DFT results

Ni3Si in #221, -2.4% uniaxial deformation along [110], cell otherwise fixed by DFT-PBE (remark: doubtful) -> density of states within about 0.2 eV of the Fermi energy 0.460 states/eV per atom
AuCu3-type In3Y in #221, -3% isotropic strain within the (001) plane by DFT (LDA) -> density of states within about 0.2 eV of the Fermi energy 0.452 states/eV per atom, E(ε) − E(0) 19.88 meV atom⁻¹, average in-plane stress (tensile positive) -4.490 GPa
C2NNbTi2 in #107 by DFT (LDA) -> density of states within about 0.2 eV of the Fermi energy 0.344 states/eV per atom
hcp Y by DFT (LDA) -> density of states within about 0.2 eV of the Fermi energy 1.960 states/eV per atom, mean carrier speed at the Fermi energy 2.560 10⁵ m/s
AuGeLu in #186 by DFT-PBE (remark: doubtful) -> density of states within about 0.2 eV of the Fermi energy 0.145 states/eV per atom
Ag in #225, +0.75% isotropic strain within the (001) plane by DFT (LDA) -> density of states within about 0.2 eV of the Fermi energy 0.251 states/eV per atom, mean carrier speed at the Fermi energy 14.74 10⁵ m/s, directionally averaged bare plasma frequency 9.439 eV, ωp (basal plane) 9.438 eV, Drude plasma frequency for light polarized along c 9.440 eV, ρ0λ averaged over transport directions 8.216 10⁻¹⁶ Ω m²; vs lab value: unstrained Ag (Fm-3m): plasma energy 9.2 eV (Drude plasma energy), plasma energy 9.02 eV (Drude fit to optical data)
In2Ni in I4/mcm by DFT-r2SCAN (remark: doubtful) -> density of states within about 0.2 eV of the Fermi energy 0.417 states/eV per atom
Ag2In3 in #164, fixed Pd2In3 cell by DFT-PBEsol -> density of states within about 0.2 eV of the Fermi energy 0.363 states/eV per atom, directionally averaged bare plasma frequency 7.532 eV, ωp (basal plane) 7.593 eV, Drude plasma frequency for light polarized along c 7.409 eV, ρ0λ averaged over transport directions 9.925 10⁻¹⁶ Ω m², basal-plane ρλ 9.969 10⁻¹⁶ Ω m²
Ag2In in R-3m by revPBE (remark: doubtful) -> density of states within about 0.2 eV of the Fermi energy 0.325 states/eV per atom
A15 SiV3 by DFT-PBEsol -> density of states within about 0.2 eV of the Fermi energy 1.483 states/eV per atom
alpha-B2Mo in #191, fixed NbB2 cell by DFT-PBEsol -> density of states within about 0.2 eV of the Fermi energy 0.520 states/eV per atom, mean carrier speed at the Fermi energy 6.220 10⁵ m/s, G_Hill 135.2 GPa, E_VRH 344.9 GPa, elastic modulus C11 494.6 GPa, elastic modulus C12 104.1 GPa; vs lab value: unstrained B2Mo (phase not stated): Young's modulus 569 GPa
AlB2-type B2Sc in #191 by DFT-PBE -> density of states within about 0.2 eV of the Fermi energy 0.310 states/eV per atom, mean carrier speed at the Fermi energy 5.963 10⁵ m/s
W2GeSi3 in P4mm by DFT-r2SCAN -> density of states within about 0.2 eV of the Fermi energy 0.083 states/eV per atom
body-centered cubic Ba by revTPSS -> density of states within about 0.2 eV of the Fermi energy 1.341 states/eV per atom
fluorite-type H2Nb by DFT-PBE -> density of states within about 0.2 eV of the Fermi energy 0.333 states/eV per atom, mean carrier speed at the Fermi energy 5.305 10⁵ m/s
Ga3N2As in P3m1 by DFT-PBE -> density of states within about 0.2 eV of the Fermi energy 0.127 states/eV per atom
IrLaSi3 in #107 by DFT-PBE -> density of states within about 0.2 eV of the Fermi energy 0.327 states/eV per atom
hexagonal close-packed Zn by DFT-r2SCAN -> density of states within about 0.2 eV of the Fermi energy 0.166 states/eV per atom, mean carrier speed at the Fermi energy 15.15 10⁵ m/s
L12 ScPd3 in Pm-3m by DFT-PBEsol -> density of states within about 0.2 eV of the Fermi energy 0.665 states/eV per atom, mean carrier speed at the Fermi energy 3.630 10⁵ m/s, directionally averaged bare plasma frequency 4.758 eV, ρ0λ averaged over transport directions 11.38 10⁻¹⁶ Ω m²
alpha-Ca, -4.5% biaxial (001) strain at constant perpendicular cell length by PBE+D3(BJ) -> density of states within about 0.2 eV of the Fermi energy 1.183 states/eV per atom, mean carrier speed at the Fermi energy 3.160 10⁵ m/s, directionally averaged bare plasma frequency 3.283 eV, ωp (basal plane) 3.335 eV, Drude plasma frequency for light polarized along c 3.176 eV, ρ0λ averaged over transport directions 13.44 10⁻¹⁶ Ω m²
NTiZr in #31 by DFT-PBEsol -> density of states within about 0.2 eV of the Fermi energy 0.503 states/eV per atom, G_Hill 105.1 GPa, E_VRH 267.8 GPa, directionally averaged bare plasma frequency 3.700 eV, ρ0λ averaged over transport directions 14.01 10⁻¹⁶ Ω m², isotropic Poisson ratio (VRH) 0.274
rock-salt LaS in #225 by WC -> density of states within about 0.2 eV of the Fermi energy 0.558 states/eV per atom, mean carrier speed at the Fermi energy 7.062 10⁵ m/s
As2CuY in #129 by DFT (LDA) -> density of states within about 0.2 eV of the Fermi energy 0.250 states/eV per atom
stumpflite (PtSb) by DFT-PBE -> density of states within about 0.2 eV of the Fermi energy 0.483 states/eV per atom, mean carrier speed at the Fermi energy 7.363 10⁵ m/s